Calculated properties

Within HSE06+SOC, hexagonal LaMgGa [P$\bar{6}$2m] is found to have a conductivity-to-relaxation-time ratio (undoped, a direction, 300 K) of 13 ×10¹⁸ per Ω m s, a conductivity-to-relaxation-time ratio (undoped, a direction, 600 K) of 16 ×10¹⁸ per Ω m s, a conductivity-to-relaxation-time ratio (undoped, a direction, 900 K) of 21 ×10¹⁸ per Ω m s, an intrinsic c-axis conductivity per unit relaxation time (σ$_{c}$/τ) at T = 300 K of 38 ×10¹⁸ per Ω m s, an intrinsic c-axis conductivity per unit relaxation time (σ$_{c}$/τ) at T = 600 K of 47 ×10¹⁸ per Ω m s and an intrinsic c-axis conductivity per unit relaxation time (σ$_{c}$/τ) at T = 900 K of 58 ×10¹⁸ per Ω m s.
Within r2SCAN+rVV10, orthorhombic ZnGaSnSb$_{3}$ [Imm2] (T = 300 K) is found to have a phonon thermal conductivity (κ$_{ph}$) of 12 W m-1 K-1, a κ$_{lat}$ without phonon-isotope scattering of 13 W m-1 K-1, a lattice thermal conductivity κ$_{L}$ for 100 nm grains of 5.4 W m-1 K-1, a lattice contribution to the thermal diffusivity of 9.5 mm²/s, a constant-volume volumetric heat capacity ρc_v of 1.31 MJ/(m³ K) and an anharmonic phonon linewidth as a percentage of phonon frequency (weighted by heat capacity) of 0.75.